{"compound": "Bi16MoMg7Ca16", "space_group": "No. 1", "method": "r2SCAN+rVV10", "magnetization M [μ_B/atom]": 0.00}